Simulation summary

Task: estimate the DFT (PBE) result for the (100) surface of CaNi2P2 (I4/mmm) (7.7 Å film).
Answer: E_vac − EF 3.94 eV

Task: estimate the DFT (PBEsol) result for the (0 1 0) face of ordered Sc0.5In0.5N (#12) (film thickness 4.9 Å).
Answer: E_vac − EF 3.90 eV

Q: What does DFT (PBEsol) give for the (0 1 0) face of VMnP2 (#31) (film thickness 10.6 Å) (remark: doubtful)?
A: The E_vac − EF is 4.85 eV.

Task: estimate the DFT (LDA) result for the (11-20) face of CSi3 (#160) (film thickness 8.2 Å).
Answer: E_vac − EF 4.86 eV